Computed values

crystal; space group; method; result
Ir2Co3PtAl2; Pmmm; r2SCAN+rVV10; "density of states within about 0.2 eV of the Fermi energy 0.481 states/eV per atom; spin polarisation near the Fermi level -40.31 %; largest atomic spin magnetic moment 1.971 μB"
BaZnGa2In; I-4m2; HSE06; density of states within about 0.2 eV of the Fermi energy 0.255 states/eV per atom